Computed values

[r2SCAN+rVV10//rev-vdW-DF2] MoCl4 on Mo(321) with 5.4 preadsorbed Si atoms per nm², A = 1.11 nm² (remark: the same calculation in rev-vdW-DF2 missed its lab check on clean surfaces; it may split as it lands; an adsorbed state may be short-lived): E_ads − E_ads(clean surface), positive if weaker = 2.48 eV
[r2SCAN+rVV10//rev-vdW-DF2] AlH(CH3)2 adsorbed on Al/Ni-terminated NiAl(110) precovered with 2.4 dmap per nm², 1.64 nm² cell, dmap: 1-dimethylamino-2-propoxide (remark: the same calculation in rev-vdW-DF2 missed its lab check on clean surfaces; the layer rearranges into a higher form than its reference, and a lower one may exist; an adsorbed state may be short-lived; the layer has a lower arrangement that the search missed; the clean surface's cell may differ in width; it binds differently on the clean surface): E_ads − E_ads(clean surface), positive if weaker = 0.04 eV
[optB88-vdW//rev-vdW-DF2] atomic Zn adsorbed on Ru(0001) precovered with 15.7 Zn per nm², 1.59 nm² cell (remark: the same calculation in rev-vdW-DF2 missed its lab check on clean surfaces; the clean surface's cell may differ in width): E_ads − E_ads(clean surface), positive if weaker = 1.04 eV
[r2SCAN+rVV10//rev-vdW-DF2] RhCl3 on Rh(111) with 11.9 preadsorbed H atoms per nm², A = 1.01 nm² (remark: the same calculation in rev-vdW-DF2 missed its lab check on clean surfaces; an adsorbed state may be short-lived; it may split as it lands; the slab's lower magnetic state isn't used): E_ads − E_ads(clean surface), positive if weaker = 1.26 eV
[rev-vdW-DF2] TaI5 adsorbed on the Si-terminated TaSi2(10-12) surface precovered with 11.8 Si atoms/nm², A = 1.53 nm² (remark: this method missed its lab check on clean surfaces; an adsorbed state may be short-lived; the clean surface was searched harder than the layer): E_ads − E_ads(clean surface), positive if weaker = 0.69 eV
[optB88-vdW//rev-vdW-DF2] atomic Cl adsorbed on Co/Si-terminated CoSi(100) precovered with 1.9 (EtCp) per nm², 1.56 nm² cell (remark: the same calculation in rev-vdW-DF2 missed its lab check on clean surfaces; the clean surface's cell may differ in width): E_ads − E_ads(clean surface), positive if weaker = -0.19 eV
[r2SCAN+rVV10//rev-vdW-DF2] N2 adsorbed on Ir(111) precovered with 9.7 O per nm², 1.03 nm² cell (remark: the same calculation in rev-vdW-DF2 missed its lab check on clean surfaces; the search may have missed a lower arrangement of the layer; it binds differently on the clean surface): E_ads − E_ads(clean surface), positive if weaker = 0.60 eV
[rev-vdW-DF2] Cu(dmap)2 adsorbed on Al-terminated θ-CuAl2(001) precovered with 15.9 Al per nm², 1.83 nm² cell, dmap: 1-dimethylamino-2-propoxide (remark: this method missed its lab check on clean surfaces; an adsorbed state may be short-lived; a bond is so stretched that an adsorbate may be little more than its pieces; the clean surface was searched harder than the layer; it binds differently on the clean surface): E_ads − E_ads(clean surface), positive if weaker = 0.52 eV
[RPBE//rev-vdW-DF2] SiH2I2 adsorbed on Si-terminated Mo3Si(110) precovered with 14.8 F per nm², 1.35 nm² cell (remark: the same calculation in rev-vdW-DF2 missed its lab check on clean surfaces; the surface itself rearranges; the layer rearranges into a lower form than its reference; an adsorbed state may be short-lived; it may split as it lands; may include a further rebuilding of the surface; it binds differently on the clean surface): E_ads − E_ads(clean surface), positive if weaker = 1.15 eV
[r2SCAN+rVV10//rev-vdW-DF2] SiHCl3/C54-TiSi2(111) (Si termination, Br precoverage 8.8 nm⁻²), A = 1.36 nm² (remark: the same calculation in rev-vdW-DF2 missed its lab check on clean surfaces; the surface itself rearranges; a pose with a barely broken bond is lower; an adsorbed state may be short-lived; the layer has a lower arrangement that the search missed; the search may have missed a lower arrangement of the layer; may include a further rebuilding of the surface; the layer is metastable): E_ads − E_ads(clean surface), positive if weaker = 0.00 eV
[RPBE//rev-vdW-DF2] atomic H adsorbed on Al-terminated RuAl(100) precovered with 3.1 (Cp) per nm², A = 1.61 nm² (remark: the same calculation in rev-vdW-DF2 missed its lab check on clean surfaces; the clean surface's cell may differ in width): E_ads − E_ads(clean surface), positive if weaker = 0.06 eV